Task: estimate the r²SCAN result for an O atom (bonded to 1 Ga and 3 Zn; 3.44 Å from the defect) at interstitial H (charge -1; as a hydroxyl; nearest metals Zn at 2.2 Å, Zn at 2.4 Å, Zn at 2.4 Å, Zn at 2.5 Å and Zn at 2.6 Å) in amorphous ternary oxide containing gallium and zinc in a mole ratio of 1 to 2 (remark: such values missed their lab check; a learned potential made the glass; metals trap two of the electrons, and in HSE06 such forms are almost never as stable as charge +1; includes a lasting rearrangement of the glass).
Answer: ¹⁷O quadrupolar coupling constant C_Q 3.07 MHz and asymmetry ηQ of the quadrupole coupling tensor 0.77

Q: What does r²SCAN+rVV10 give for the etch step F2(g) → F (on 1 O) + F (on 1 W) (F2 breaking its F-F bond) on adsorbate-free m-WO₃(001) (periodic surface cell, 1.08 nm² in area) (remark: not checked against measurements)?
A: The adsorption energy E_ads prior to reaction, with negative values for exothermic adsorption is -0.32 eV and the energy of the product relative to the separated reactants is -1.56 eV.